Simulation summary

A surface Hf atom (bonded to 4 O, and to O of the adsorbate; 0.8 Å below the adsorbate-free surface's top heavy atom) beside reacted iPrOH (split into C3H7O (on Hf) and H (on O)) on pristine (001) facet of m-HfO₂ (surface concentration Γ = 0.95 nm⁻²) was studied in PBEsol ΔSCF on r2SCAN+rVV10 geometries (remark: its lab check passed, but had no case like this; the surface is metastable, as it has a lower form; other products may be lower; less sure for a transition metal in a compound), where its EB(Hf 4f7/2) − EB(substrate Hf 4f7/2) equals -0.31 eV.